Simulation summary

gaseous VCp2; PBE0-D3(BJ); energy of the broken-symmetry doublet relative to the quartet: 69.2 kJ/mol
gaseous CoCl2(NH2Me); ωB97M(2)//PBE0-D3(BJ); energy of the broken-symmetry doublet relative to the quartet: 51.2 kJ/mol